Task: estimate the r2SCAN meta-GGA result for Cu2ZnSnTe3Se (P1).
Answer: modulus of rigidity (G) 25 GPa and E-modulus 65 GPa

Q: What does DFT (PBEsol) give for the (11-21) facet of MgNi₃Rh₃P₄ (magnesium nickel rhodium phosphide) (No. 187) (spin polarization neglected)?
A: The surface energy per unit area is 1.6 J/m².

Task: estimate the r2SCAN meta-GGA result for FeTiTaO₆ (iron titanium tantalum oxide) (No. 102).
Answer: largest atomic magnetic moment 3.92 Bohr magnetons, saturation magnetisation μ_0M_s 0.00 T and ferromagnetic stabilization energy relative to the lowest competing magnetic order -11 meV per magnetic atom

Task: estimate the r2SCAN meta-GGA result for the (211) surface of Ta4NiAl (P4/nbm) (no spin).
Answer: surface energy per unit area 2.6 J/m²